| compound | symmetry | system | method | average outward displacement of the defect's nearest neighbors [Å] | largest displacement magnitude among host-lattice atoms [Å] |
|---|---|---|---|---|---|
| Ti₂CrCo | Fm3̄m, cubic | neutral antisite Ti on the Co sublattice (Ti(Co)), simulation box of 32 atoms | PBEsol | 0.079 | 0.079 |